Q: What does r2SCAN give for the (110) facet of BaCs2SiO4 [P21/c] (remark: perhaps lowered by a distortion)?
A: The E_surf is 0.37 J/m^2.